Computed values

Ti$_2$WZn intermetallic (space group #225) / vdW-DF2 / DOS within ~0.2 eV of E$_F$: 1.059 states/eV per atom / mean Fermi speed: 2.775 10⁵ m/s
Ta$_5$Rh intermetallic (space group #123) / WC / DOS within ~0.2 eV of E$_F$: 0.807 states/eV per atom
titanium niobium tantalum nitride TiNbTaN$_3$ (space group #8) / MS-PBEl / DOS within ~0.2 eV of E$_F$: 0.521 states/eV per atom
SrAg2GaGe (space group I4mm) / DFT (PBEsol) / DOS within ~0.2 eV of E$_F$: 0.396 states/eV per atom / modulus of rigidity (Hill average): 28.42 GPa / Young's modulus E in the Hill approximation: 74.97 GPa / single-crystal elastic constant C11: 119.8 GPa / single-crystal elastic constant C12: 22.64 GPa / single-crystal elastic constant C13: 58.51 GPa
Ti$_2$HfSn intermetallic (space group #63), lattice fixed to that of Ti$_2$TaSn / DFT (PBEsol) / DOS within ~0.2 eV of E$_F$: 0.735 states/eV per atom
scandium sulfide Sc$_2$S (space group #129) / DFT-LDA / DOS within ~0.2 eV of E$_F$: 0.849 states/eV per atom
Ti$_3$Ag$_2$Ga intermetallic (space group #123) / DFT (r2SCAN) / DOS within ~0.2 eV of E$_F$: 1.029 states/eV per atom / orientationally averaged unscreened plasma frequency: 4.690 eV / Drude plasma frequency for light polarized in the basal plane: 5.484 eV / mean ρ$_0$ × λ over crystal directions: 8.576 10⁻¹⁶ Ω m² / basal-plane ρλ: 6.214 10⁻¹⁶ Ω m² / ρ × λ parallel to the c axis: 35.73 10⁻¹⁶ Ω m²
LaPd2Al (space group R-3m) / LDA+SOC / DOS within ~0.2 eV of E$_F$: 0.574 states/eV per atom / mean Fermi speed: 5.077 10⁵ m/s
Ru, [0001] axis strained uniaxially by +3% / DFT-LDA / DOS within ~0.2 eV of E$_F$: 0.799 states/eV per atom / mean Fermi speed: 6.627 10⁵ m/s / uniaxial tensile stress (negative in compression): 18.73 GPa
niobium hafnium carbide Nb$_2$HfC$_3$ (space group #71), lattice fixed to that of Nb$_2$TiC$_3$ / DFT-LDA / DOS within ~0.2 eV of E$_F$: 0.295 states/eV per atom
Zn$_3$Cu intermetallic (space group #139) / DFT (PBEsol) / DOS within ~0.2 eV of E$_F$: 0.232 states/eV per atom / mean Fermi speed: 11.13 10⁵ m/s
MgScPtRh intermetallic (space group #216) / DFT-LDA (remark: doubtful: the average over energy may be far from the value at the Fermi level itself, and can even change the other way) / DOS within ~0.2 eV of E$_F$: 0.448 states/eV per atom